## orthorhombic La3SbTe2 (space group #71), neutral Te-site vacancy, μ_Te at the Te-rich limit
r²SCAN+rVV10 results
E_f: 4.64 eV

## monoclinic Ba5SrLa2Fe4O15 (space group #9), neutral O-site vacancy, μ_O at the O-rich limit
r²SCAN+U results
E_f: 4.30 eV

## Zr3SnO8 (space group Cmmm), neutral Zr vacancy, Zr-rich
r²SCAN results
E_f: 16.32 eV

## monoclinic Bi2(SO4)3 (bismuth sulfate) (space group #15), neutral O-site vacancy, μ_O at the O-rich limit
r²SCAN results
E_f: 2.55 eV